First-principles data

Q: What does harmonic transition-state theory on rev-vdW-DF2 give for the surface reaction SiH2(CH3)2_ads → SiH(CH3)2_ads + H_ads on single-crystal Ir(111) (remark: this method missed its lab check on barriers; it probably has a faster way to split; no saddle, as the path falls straight to the products; a reactant or product has no intact minimum)?
A: The base-10 logarithm of the per-site reverse rate constant in s⁻¹ at 300 °C and unit coverages is 0.4.

Task: estimate the HSE06 + Boltzmann transport with a constant mean free path result for NaAlGe (space group P4/nmm) (r2SCAN structure) (remark: the same calculation in r2SCAN missed its lab check; so anisotropic that a polycrystal's value can lie far from the mean).
Answer: ordinary RH (B ∥ a, B → 0, 295 K) 329 ×10⁻¹⁰ m³/C, ordinary Hall coefficient R0 in the low-field limit (T = 295 K, H ∥ c, negative for electrons) -12.9 ×10⁻¹⁰ m³/C and directionally averaged low-field Hall coefficient R0 at T = 295 K 215 ×10⁻¹⁰ m³/C

Task: estimate the ωB97M-V//r2SCAN+rVV10 result for the etch reaction SnF4(s) + TMEDA(g) → SnF4(TMEDA)(g) (TMEDA = tetramethylethylenediamine) of SnF4 (bulk) (space group I4/mmm) (remark: only r2SCAN+rVV10 has a lab check's verdict).
Answer: overall reaction energy per atom removed -0.64 eV

Q: What does rev-vdW-DF2 give for one Sb atom filling a monovacancy 3.9 Å beneath the Pd(100) surface (remark: this method missed its lab check on pure metals)?
A: The substitution energy of Sb for Pd (Sb referenced to gas-phase SbH3 minus 3/2 H2, Pd to solid Pd) is -3.46 eV.

Task: estimate the detailed balance with unit sticking on r2SCAN+rVV10//rev-vdW-DF2 result for CH3C(CH2)OH* on Ru(10-11) (remark: the same calculation in rev-vdW-DF2 missed its lab check on binding energies).
Answer: log10 of the desorption rate constant in s⁻¹ at 200 °C -3.5, log10 of the desorption rate constant in s⁻¹ at 300 °C 0.3 and log10 of the desorption rate constant in s⁻¹ at 400 °C 2.9

Q: What does r2SCAN + T-matrix and Boltzmann transport give for a Mg_C center in 4H-SiC (4H phase, quasicubic C site, +2 charge state, spin moment 2 μB, Mg displaced from the lattice site, without scattering by free carriers, defect density 1e20 cm⁻³, direction-averaged) (remark: this method missed its lab check on dopants that give free carriers; the defect's scattering is probably a little low; leaves out scattering by the defect's spin or reorientation; may not be converged in the phonon mesh)?
A: The relative lowering of the 300 K lattice thermal conductivity is 63 % and the increase in thermal resistivity at 300 K is 4.0 m K/kW.

Q: What does r2SCAN+rVV10 give for the 8-formula-unit perovskite CaTiO3 cell containing 1 Mg in place of Ti and 1 vacant O site (minimum-energy configuration among those examined, symmetry P1, at zero applied stress) (remark: not checked against measurements)?
A: The O weight at the valence band maximum (VBM) is 0.93 and the Ti contribution to the conduction band minimum is 0.95.

Q: What does ωB97X-D3(BJ) give for the reaction RhCl(CO)2(g) + SiH4(g) → Rh(SiH3)(CO)2(g) + HCl(g)?
A: The entropy of reaction at 298 K and 1 bar is 5.3 J/(mol K) and the zero-point vibrational energy contribution to the heat of reaction is -2.9 kJ mol⁻¹.

Q: What does PBEsol (partly with r2SCAN force constants) + T-matrix and Boltzmann transport give for Cl on O's site in MgO (space group Fm-3m) (charge +1, no free-carrier scattering, 1e20 defects/cm³) (remark: the same calculation in r2SCAN missed its lab check on dopants that give free carriers; the defect's scattering is probably a little low)?
A: The κph at T = 200 K is 65.3 W/mK, the κph at T = 400 K is 32.4 W/mK and the κph at T = 600 K is 21.2 W/mK.

Q: What does r2SCAN ΔSCF on r2SCAN+rVV10 geometries give for an F atom (bonded to W, and to Ti of the surface; one of 4 alike) of intact adsorbed WF6 on bare TiN(100) (coverage 0.86 per nm²) (remark: its lab check passed, but had no case like this)?
A: The F 1s XPS peak position on a Fermi-referenced binding-energy scale calibrated with one measured line is 684.76 eV.

Task: estimate the HSE06 ΔSCF on r2SCAN geometries result for an O atom (neighbours Ga at 1.85 Å (which has 4 O), Ga at 1.89 Å (4 O), Zn at 1.93 Å (4 O)) in amorphous InGaZnO4 (a-InGaZnO4) (defect-free, melt-quenched sample 5) (remark: not checked against measurements; a learned potential made the glass).
Answer: O 1s binding energy relative to the average for oxygen in the defect-free film 0.70 eV

Q: What does r2SCAN meta-GGA give for Pb on Al's site in zinc-blende AlAs (space group F-43m) (remark: this charge state isn't settled)?
A: The shortest Pb–As bond length, q = 0 is 2.72 Å and the Δr(Pb) from the lattice site, q = 0 is 0.01 Å.